Computed values

Cs2AgIn3F12 (R-3m)
functional: G0W0 from r²SCAN
one-shot GW band gap: 5.81 eV

Ge3Sb4O12 (I-43d)
functional: G0W0 from r²SCAN
one-shot GW band gap: 5.60 eV